When an In atom (bonded to 6 O at 2.09 to 2.40 Å) in amorphous 4:1:1 indium-gallium-zinc oxide (defect-free, melt-quenched sample 6) is calculated with r2SCAN with semicore states (remark: such values missed their lab check, which had only other elements; a learned potential made the glass), the indium-115 quadrupolar coupling C_Q is 204 MHz.

When an In atom (bonded to 6 O; to 5 O without the defect; 2.76 Å from the defect) at interstitial H (charge -1; as a hydroxyl; nearest metals In at 2.5 Å, In at 2.5 Å, In at 2.8 Å, In at 3.0 Å and In at 3.3 Å) in non-crystalline In-Ga oxide of metal composition In:Ga = 3:1 is calculated with HSE06 on r2SCAN geometries (remark: such values missed their lab check, which had only other elements; a learned potential made the glass; it may ionize in a larger cell; metals trap two of the electrons, and in HSE06 such forms are almost never as stable as charge +1; includes a lasting rearrangement of the glass), the indium-115 quadrupolar coupling C_Q is -125 MHz.

We ran DFT-r2SCAN on an In atom (bonded to 6 O; 3.47 Å from the defect) at interstitial H (charge -1; as a hydroxyl; nearest metals Ga at 2.6 Å, Ga at 2.7 Å, Ga at 2.8 Å, Ga at 2.9 Å and Ga at 3.0 Å) in non-crystalline In-Ga oxide of metal composition In:Ga = 1:5 (remark: such values missed their lab check, which had only other elements; a learned potential made the glass; metals trap two of the electrons, and in HSE06 such forms are almost never as stable as charge +1; includes a lasting rearrangement of the glass) and found that its indium-115 quadrupolar coupling C_Q is -177 MHz and its quadrupolar asymmetry parameter ηQ is 0.79.

We ran r2SCAN with semicore states on an In atom (bonded to 4 O at 2.00 to 2.10 Å) (the higher in coupling of 2 such) in amorphous In-Ga-Zn oxide (In:Ga:Zn = 2:1:2) (defect-free, quenched sample 6) (remark: such values missed their lab check, which had only other elements; a learned potential made the glass) and found that its indium-115 quadrupolar coupling C_Q is 274 MHz.

We ran r2SCAN with semicore states on an In atom (bonded to 6 O at 2.12 to 2.31 Å) in non-crystalline In-Ga oxide of metal composition In:Ga = 1:2 (defect-free, melt-quenched sample 3) (remark: such values missed their lab check, which had only other elements; a learned potential made the glass) and found that its indium-115 quadrupolar coupling C_Q is 270 MHz.

When an In atom (bonded to 5 O at 2.03 to 2.22 Å) in non-crystalline In-Zn oxide of metal composition In:Zn = 2:1 (defect-free, melt-quenched sample 3) is calculated with LAK on r2SCAN geometries (remark: such values missed their lab check, which had only other elements; a learned potential made the glass), the indium-115 quadrupolar coupling C_Q is 338 MHz.

We ran LAK on r2SCAN geometries on an In atom (bonded to 6 O; to 5 O without the defect; 3.91 Å from the defect) at an O vacancy (charge +2; the missing O was bonded to 1 In and 2 Ga; nearest metals Ga at 1.8 Å, In at 1.9 Å, Ga at 2.9 Å, Ga at 3.2 Å and In at 3.7 Å) in non-crystalline In-Ga oxide of metal composition In:Ga = 1:1 (remark: such values missed their lab check, which had only other elements; a learned potential made the glass) and found that its indium-115 quadrupolar coupling C_Q is -197 MHz.

We ran HSE06 on r2SCAN geometries on an In atom (bonded to 5 O; 3.42 Å from the defect) at interstitial H (charge -1; as H on metal; nearest metals Ga at 1.6 Å, In at 2.5 Å, In at 2.8 Å, In at 3.0 Å and Ga at 3.2 Å) in non-crystalline In-Ga oxide of metal composition In:Ga = 2:1 (remark: such values missed their lab check, which had only other elements; a learned potential made the glass; usually not the lowest form at this charge) and found that its indium-115 quadrupolar coupling C_Q is -130 MHz.

We ran DFT-r2SCAN on an In atom (with a share of the trapped electrons; neighbours O at 2.18, 2.19 and 2.29 Å; H at 1.86 Å; nearest metal Ga at 2.76 Å; 1.4 Å from the defect) at an O vacancy with one H 2.5 Å away (charge -1; as H on metal; the missing O was bonded to 2 In and 1 Ga; the metals nearest to the vacant site are In at 1.4 Å, Ga at 1.6 Å, In at 2.2 Å, In at 3.2 Å and In at 3.5 Å) in amorphous 10:1:1 indium-gallium-zinc oxide (remark: such values missed their lab check, which had only other elements; a learned potential made the glass; metals trap two of the electrons, and in HSE06 such forms are almost never as stable as charge +1) and found that its indium-115 quadrupolar coupling C_Q is 192 MHz and its quadrupolar asymmetry parameter ηQ is 0.24.

When an In atom (bonded to 6 O; 3.15 Å from the defect) at an O vacancy with one H 3.1 Å away (charge -1; as H on metal; the missing O was bonded to 1 In, 1 Ga and 2 Zn; the metals nearest to the vacant site are In at 1.7 Å, In at 2.1 Å, Zn at 2.2 Å, Ga at 2.7 Å and Zn at 3.2 Å) in amorphous In-Ga-Zn oxide (In:Ga:Zn = 1:1:2) is calculated with HSE06 on r2SCAN geometries (remark: such values missed their lab check, which had only other elements; a learned potential made the glass; metals trap two of the electrons, and in HSE06 such forms are almost never as stable as charge +1; includes a lasting rearrangement of the glass), the indium-115 quadrupolar coupling C_Q is -281 MHz.

When an In atom (bonded to 5 O; to 6 O without the defect; 2.18 Å from the defect) at an O vacancy (charge 0; the missing O was bonded to 4 In; nearest metals In at 1.8 Å, In at 1.9 Å, In at 2.2 Å, In at 2.9 Å and In at 3.5 Å) in amorphous In2O3 is calculated with DFT-r2SCAN (remark: such values missed their lab check, which had only other elements; a learned potential made the glass; it may ionize in a larger cell), the indium-115 quadrupolar coupling C_Q is -200 MHz and the quadrupolar asymmetry parameter ηQ is 0.82.

We ran DFT-r2SCAN on an In atom (bonded to 5 O; 2.83 Å from the defect) at interstitial H (charge -1; as a hydroxyl; nearest metals Zn at 2.4 Å, In at 2.7 Å, In at 2.8 Å, In at 2.8 Å and Ga at 3.4 Å) in amorphous 4:2:3 indium-gallium-zinc oxide (remark: such values missed their lab check, which had only other elements; a learned potential made the glass; it may ionize in a larger cell; metals trap two of the electrons, and in HSE06 such forms are almost never as stable as charge +1; includes a lasting rearrangement of the glass; the sign means little, as η is near 1) and found that its indium-115 quadrupolar coupling C_Q is 111 MHz and its quadrupolar asymmetry parameter ηQ is 0.91.

We ran LAK on r2SCAN geometries on an In atom (with a share of the trapped electrons; neighbours O at 2.16, 2.19 and 2.40 Å; H at 2.00 Å; nearest metal In at 2.84 Å; 1.63 Å from the defect) at an O vacancy holding one H (charge -1; as H on metal; the missing O was bonded to 3 In and 1 Zn; nearest metals In at 1.6 Å, In at 2.0 Å, Zn at 2.3 Å, In at 2.7 Å and In at 3.6 Å) in non-crystalline In-Zn oxide of metal composition In:Zn = 1:3 (remark: such values missed their lab check, which had only other elements; a learned potential made the glass; it may ionize in a larger cell; metals trap two of the electrons, and in HSE06 such forms are almost never as stable as charge +1) and found that its indium-115 quadrupolar coupling C_Q is -290 MHz and its quadrupolar asymmetry parameter ηQ is 0.83.

When an In atom (bonded to 6 O; 3.86 Å from the defect) at interstitial H (charge +1; as a hydroxyl; nearest metals In at 2.5 Å, In at 2.6 Å, In at 2.8 Å, In at 2.9 Å and Ga at 3.1 Å) in amorphous 2:3:1 indium-gallium-zinc oxide is calculated with DFT-r2SCAN (remark: such values missed their lab check, which had only other elements; a learned potential made the glass), the indium-115 quadrupolar coupling C_Q is 226 MHz and the quadrupolar asymmetry parameter ηQ is 0.63.

When an In atom (bonded to 6 O; 3.80 Å from the defect) at interstitial H (charge -1; as a hydroxyl; nearest metals Zn at 2.5 Å, Ga at 2.7 Å, In at 2.7 Å, Zn at 2.7 Å and In at 2.9 Å) in amorphous In-Ga-Zn oxide (In:Ga:Zn = 3:1:1) is calculated with HSE06 on r2SCAN geometries (remark: such values missed their lab check, which had only other elements; a learned potential made the glass; it may ionize in a larger cell; metals trap two of the electrons, and in HSE06 such forms are almost never as stable as charge +1), the indium-115 quadrupolar coupling C_Q is -316 MHz.

We ran HSE06 on r2SCAN geometries on an In atom (bonded to 6 O; 2.88 Å from the defect) at interstitial H (charge -1; as a hydroxyl; nearest metals Ga at 2.5 Å, In at 2.7 Å, In at 2.9 Å, In at 2.9 Å and In at 3.0 Å) in amorphous 3:2:1 indium-gallium-zinc oxide (remark: such values missed their lab check, which had only other elements; a learned potential made the glass; it may ionize in a larger cell; metals trap two of the electrons, and in HSE06 such forms are almost never as stable as charge +1; includes a lasting rearrangement of the glass) and found that its indium-115 quadrupolar coupling C_Q is 325 MHz.

We ran LAK on r2SCAN geometries on an In atom (bonded to 5 O; to 4 O without the defect; 2.12 Å from the defect) at an O vacancy (charge +2; the missing O was bonded to 1 In and 2 Ga; nearest metals Ga at 2.1 Å, In at 2.1 Å, Ga at 2.6 Å, Ga at 3.0 Å and In at 3.5 Å) in amorphous 1:4:1 indium-gallium-zinc oxide (remark: such values missed their lab check, which had only other elements; a learned potential made the glass) and found that its indium-115 quadrupolar coupling C_Q is 108 MHz.

When an In atom (bonded to 5 O; to 6 O without the defect; 3.55 Å from the defect) at an O vacancy (charge +2; the missing O was bonded to 3 In and 1 Zn; nearest metals In at 2.2 Å, In at 2.3 Å, Zn at 2.7 Å, In at 2.7 Å and In at 3.4 Å) in non-crystalline In-Zn oxide of metal composition In:Zn = 5:1 is calculated with LAK on r2SCAN geometries (remark: such values missed their lab check, which had only other elements; a learned potential made the glass; the sign means little, as η is near 1), the indium-115 quadrupolar coupling C_Q is -273 MHz.

We ran HSE06 on r2SCAN geometries on an In atom (neighbours O at 2.10, 2.12, 2.14, 2.22, 2.24 and 2.32 Å; nearest metal In at 3.07 Å; 2.73 Å from the defect) at interstitial H (charge +1; as a hydroxyl; nearest metals Zn at 2.4 Å, Ga at 2.4 Å, In at 2.6 Å, In at 2.6 Å and In at 2.7 Å) in amorphous 1:2:1 indium-gallium-zinc oxide (remark: such values missed their lab check, which had only other elements; a learned potential made the glass; the sign means little, as η is near 1) and found that its indium-115 quadrupolar coupling C_Q is 211 MHz and its quadrupolar asymmetry parameter ηQ is 0.97.

We ran r2SCAN with semicore states on an In atom (bonded to 5 O at 2.10 to 2.25 Å) in non-crystalline InGaZnO₄ formed by cooling at 3 kelvin per picosecond (defect-free, melt-quenched sample 6) (remark: such values missed their lab check, which had only other elements; a learned potential made the glass) and found that its indium-115 quadrupolar coupling C_Q is -250 MHz.

When an In atom (bonded to 6 O at 2.11 to 2.29 Å) in non-crystalline In-Zn oxide of metal composition In:Zn = 1:1 (defect-free, melt-quenched sample 6) is calculated with LAK on r2SCAN geometries (remark: such values missed their lab check, which had only other elements; a learned potential made the glass), the indium-115 quadrupolar coupling C_Q is 94 MHz.

We ran HSE06 on r2SCAN geometries on an In atom (bonded to 5 O; 3.92 Å from the defect) at interstitial H (charge +1; as a hydroxyl; nearest metals Zn at 2.4 Å, Zn at 2.4 Å, In at 2.6 Å, Ga at 2.7 Å and In at 2.9 Å) in amorphous 5:1:6 indium-gallium-zinc oxide (remark: such values missed their lab check, which had only other elements; a learned potential made the glass) and found that its indium-115 quadrupolar coupling C_Q is -170 MHz.

We ran DFT-r2SCAN on an In atom (with a share of the trapped electrons; neighbours O at 2.18, 2.21, 2.22 and 2.35 Å; nearest metal Zn at 2.65 Å; 1.7 Å from the defect) at an O vacancy (charge 0; the missing O was bonded to 2 In and 2 Zn; nearest metals In at 1.7 Å, Zn at 2.1 Å, Zn at 2.4 Å, In at 2.6 Å and Zn at 3.2 Å) in non-crystalline In-Zn oxide of metal composition In:Zn = 1:2 (remark: such values missed their lab check, which had only other elements; a learned potential made the glass; it may ionize in a larger cell) and found that its indium-115 quadrupolar coupling C_Q is -115 MHz and its quadrupolar asymmetry parameter ηQ is 0.70.

When an In atom (bonded to 6 O; 3.54 Å from the defect) at an O vacancy (charge +2; the missing O was bonded to 3 In and 1 Zn; nearest metals Zn at 2.1 Å, In at 2.2 Å, In at 2.4 Å, In at 2.6 Å and In at 3.5 Å) in amorphous In-Ga-Zn oxide (In:Ga:Zn = 2:1:3) is calculated with HSE06 on r2SCAN geometries (remark: such values missed their lab check, which had only other elements; a learned potential made the glass; includes a lasting rearrangement of the glass), the indium-115 quadrupolar coupling C_Q is -225 MHz.